Sn6SSe5 (space group Amm2), -3% biaxial strain in the (001) plane | rev-vdW-DF2 | maximum first-shell Sn–neighbour separation r_max: 2.964 Å | εzz (z normal to the (001) plane): 1.181 %